Calculated properties

DFT (PBEsol) predicts that Sc3HfAl2C2 (space group P3m1) (remark: doubtful) has a resistivity ρ at 300 K of 117 μΩ cm.
DFT (PBEsol) gives La3GeS2 (space group P-3m1) a resistivity ρ at 300 K of 55 μΩ cm.
DFT (PBEsol) predicts that ZnTiPt6 (space group P4/mmm) has a resistivity ρ at 300 K of 18 μΩ cm.
DFT (PBEsol) gives HfNb2C2 (space group Immm) a resistivity ρ at 300 K of 16 μΩ cm.
DFT (PBEsol) predicts that LiRhIn2 (space group Fm-3m) (remark: doubtful: two programs disagree under PBEsol) has a resistivity ρ at 300 K of 8 μΩ cm.
DFT (PBEsol) predicts that Mg2ScZn (space group F-43m) has a resistivity ρ at 300 K of 14 μΩ cm.
DFT (r2SCAN) predicts that Ca2Pd3Au (space group R-3m) has a resistivity ρ at 300 K of 12 μΩ cm.
DFT (r2SCAN) predicts that TiRhGa (space group P63/mmc) has a resistivity ρ at 300 K of 26 μΩ cm.
DFT (r2SCAN) predicts that Y6Al2C (space group Fm-3m) has a resistivity ρ at 300 K of 80 μΩ cm.
DFT (PBEsol) gives Ti2Ag (space group I4/mmm) a resistivity ρ at 300 K of 25 μΩ cm.
DFT (PBEsol) gives body-centered cubic Mo a resistivity ρ at 300 K of 5 μΩ cm. When it is measured, the resistivity is 5.03 μΩ cm (273 K, ideal part, residual resistivity excluded).
DFT (r2SCAN) predicts that Nb5TaC3N3 (space group P3m1) has a resistivity ρ at 300 K of 31 μΩ cm.
DFT (r2SCAN) gives SrCuGaN (space group P4/nmm) a resistivity ρ at 300 K of 27 μΩ cm.
DFT (r2SCAN) gives HfTiB4 (space group P6/mmm) a resistivity ρ at 300 K of 6 μΩ cm.
DFT (r2SCAN) gives Ru3Ni (space group P-6m2) a resistivity ρ at 300 K of 11 μΩ cm.
DFT (r2SCAN) predicts that Cu2STe (space group P-4m2) (+2.4% biaxial strain in the (100) plane) has a resistivity ρ at 300 K of 26 μΩ cm.
DFT (PBEsol) predicts that CaPt2B2C (space group I4/mmm) (on the lattice of SrPt2B2C) has a resistivity ρ at 300 K of 20 μΩ cm.
DFT (r2SCAN) gives Zr3Pd (space group Pm-3n) (remark: doubtful) a resistivity ρ at 300 K of 94 μΩ cm.
DFT (PBEsol) predicts that SrAu2MgSn (space group I-4m2) (at the lattice parameters of SrAu2ZnSn) has a resistivity ρ at 300 K of 22 μΩ cm.
DFT (PBEsol) gives LaZn3Si (space group P4mm) a resistivity ρ at 300 K of 26 μΩ cm.
DFT (PBEsol) predicts that Sr2AgZn (space group P4/mmm) has a resistivity ρ at 300 K of 24 μΩ cm.
DFT (PBEsol) gives TaNbAu2 (space group P4/mmm) (on the lattice of TaNbPd2) a resistivity ρ at 300 K of 12 μΩ cm.
DFT (PBEsol) gives PdWP2 (space group P63/mmc) a resistivity ρ at 300 K of 51 μΩ cm.
DFT (PBEsol) predicts that Y2Pt2Sn (space group Immm) has a resistivity ρ at 300 K of 33 μΩ cm.